{"compound": "monoclinic Ag5S2Cl", "space_group": "C2/m", "method": "HSE06 hybrid DFT", "average distance from the S site to its 5 nearest neighbors [angstrom]": 2.481}